compound	space group	system	theory	remark	result
beta-Ga2O3	C2/m	interstitial O next to interstitial O, charge +2, on the O site with 3 Ga at 1.84 to 1.94 Å, atom: O with 2 O at 1.42 to 1.44 Å, part of the defect	r²SCAN	-	ground-state q_Bader(O) -0.13 e
(111) surface of iridium with 25% of its fcc hollows occupied by oxygen in a 2×2 superstructure	-	surface O atom (bonded to Ir, and to C and Si of the adsorbate; 1.1 Å above the adsorbate-free surface's top heavy atom) beside reacted SiMe3(NMe2) (split into C4H12NSi (on Ir and O) and CH3 (on O)), areal coverage of 0.98 per square nanometer	r2SCAN on r2SCAN+rVV10 geometries	other products may be lower	ground-state partial charge on O from Bader analysis -1.34 e; Bader atomic charge q(O) in the core-hole final state, hole charge counted -0.81 e
(NH2 + H)/Si(100)-(2×1) (one pair per dimer, all NH2 on one side of the row)	-	O atom (in Cl2MoO; bonded to Mo) of reacted MoO2Cl2 (split into Cl2MoO (on N) and O (on Si)), areal coverage of 0.85 per square nanometer	r2SCAN on r2SCAN+rVV10 geometries	other products may be lower	ground-state partial charge on O from Bader analysis -0.78 e; Bader atomic charge q(O) in the core-hole final state, hole charge counted -0.50 e; increase in the adsorbate's Bader electron population with the core hole (an overestimate of the charge transfer) 0.34
ZnO	-	mercury replacing zinc, charge 0, atom: O with 3 Zn at 1.96 Å and 1 Hg at 2.24 Å, 2.2 Å from the defect	r²SCAN	-	ground-state q_Bader(O) -1.20 e; Δq_Bader(O) relative to the pristine bulk 0.07 e
monoclinic HfO2	P21/c	interstitial N, charge +1	r²SCAN	-	net Bader charge of one oxygen atom located 2.8 Å from the centre of the defect -1.34 e; net Bader charge of one oxygen atom located 2.9 Å from the centre of the defect -1.35 e; average net Bader charge of 2 hafnium atoms at a distance of 3.0 Å from the defect centre 2.65 e; net Bader charge of one oxygen atom located 3.1 Å from the centre of the defect -1.35 e; net Bader charge of one hafnium atom located 3.1 Å from the centre of the defect 2.63 e; average net Bader charge of 2 oxygen atoms at a distance of 3.2 Å from the defect centre -1.33 e
HfZrO4	Pc	Au on Hf's site, polar orthorhombic phase, Hf and Zr in alternate (001) planes, charge +1, atom: O with 1 Hf at 2.02 Å and 2 Zr at 2.02 to 2.14 Å, 2.9 Å from the defect	r²SCAN	-	ground-state q_Bader(O) -1.26 e; Δq_Bader(O) relative to the pristine bulk 0.08 e
Al2O3 (amorphous, 7.2 surface OH per nm²)	-	surface O atom (bonded to H and 2 Al; donating an H bond to O; 2.5 Å below the adsorbate-free surface's top heavy atom) beside reacted SiHCl3 (split into Cl2H2OSi (with OH from the slab, with no bond to the surface) and Cl (on Al)), areal coverage of 0.90 per square nanometer	r2SCAN on r2SCAN+rVV10 geometries	one small patch, and a learned potential made the glass; the surface is metastable, as it has a lower form; other products may be lower	ground-state partial charge on O from Bader analysis -1.55 e; Bader atomic charge q(O) in the core-hole final state, hole charge counted -0.93 e
α-quartz SiO2	P3221	C on O's site next to interstitial H, charge -1	r²SCAN	-	average net Bader charge of 2 oxygen atoms at a distance of 3.2 Å from the defect centre -1.62 e; net Bader charge of one oxygen atom located 3.3 Å from the centre of the defect -1.62 e; net Bader charge of one silicon atom located 3.5 Å from the centre of the defect 3.23 e
Mo(110), with half a layer of O in threefold hollows (2×1)	-	O atom (in C8H8O2Ru; bonded to C, and to 2 Mo of the surface) of reacted tricarbonyl(1,3-cyclohexadiene)ruthenium (split into C8H8O2Ru (on Mo and O) and CO (on Mo)), coverage 0.89 per nm²	r2SCAN on r2SCAN+rVV10 geometries	other products may be lower	ground-state partial charge on O from Bader analysis -1.18 e; Bader atomic charge q(O) in the core-hole final state, hole charge counted -0.77 e; increase in the adsorbate's Bader electron population with the core hole (an overestimate of the charge transfer) 0.86
gaseous triisopropoxyborane (B(OiPr)3)	-	O atom (bonded to B and C; one of 3 alike), gas phase, single molecule	r2SCAN on r2SCAN+rVV10 geometries	-	ground-state partial charge on O from Bader analysis -1.38 e; Bader atomic charge q(O) in the core-hole final state, hole charge counted -0.78 e
amorphous InGaZnO4 with 6.9 OH per nm²	-	surface O atom (bonded to H and Ga, and to Zn of the adsorbate; donating an H bond to O; 0.2 Å above the adsorbate-free surface's top heavy atom) beside intact adsorbed ZnMe2, coverage 0.86 per nm²	r2SCAN on r2SCAN+rVV10 geometries	one small patch, and a learned potential made the glass; the surface is metastable, as it has a lower form	ground-state partial charge on O from Bader analysis -1.30 e; Bader atomic charge q(O) in the core-hole final state, hole charge counted -0.81 e
pristine C54 TiSi2(001)	-	O atom (in ClMoO2; bonded to Mo, and to Ti of the surface) of reacted MoO2Cl2 (split into ClMoO2 (on Si and Ti) and Cl (on Ti)), areal coverage of 0.64 per square nanometer	r2SCAN on r2SCAN+rVV10 geometries	the thin slab distorts; the surface is metastable, as it has a lower form; other products may be lower	ground-state partial charge on O from Bader analysis -1.04 e; Bader atomic charge q(O) in the core-hole final state, hole charge counted -0.71 e; increase in the adsorbate's Bader electron population with the core hole (an overestimate of the charge transfer) 0.83